Formula	Symmetry	Theory	Net magnetic moment [μB/atom]
orthorhombic MoU2	No. 69	r2SCAN	0.0
orthorhombic CrTiAs	No. 62	r2SCAN	0.0
monoclinic V2PuNa3Se6	No. 12	r2SCAN	0.8
tetragonal MoThBa2O6	No. 87	r2SCAN+U	0.0
trigonal LaSr2Sb2	No. 164	r2SCAN+rVV10	0.1
cubic Ni4MnZr	No. 216	r2SCAN	0.9
monoclinic Gd(C2O4)Cl·3H2O	No. 14	r2SCAN+rVV10	0.4
orthorhombic NpK5F9	No. 36	r2SCAN+U	0.2
tetragonal ordered Ni3Ga0.2Al0.8	No. 123	r2SCAN	0.2
monoclinic IrLa2CaO6	No. 14	r2SCAN	0.1
trigonal Mn7Hf5	No. 164	r2SCAN	0.0
hexagonal NiCoLa	No. 187	r2SCAN	0.0